Crystal & Symmetry & System & Functional & Density of states within about 0.2 eV of the Fermi level [states/eV per atom] & Spin polarisation near the Fermi level [%] & Largest spin moment on one atom [μB] \\
\hline
Cr1 Rh3 & P6$_3$/mmc & (0001)-oriented surface, 8.4 Å film & DFT-PBEsol & 1.337 & 2.86 & 1.234 \\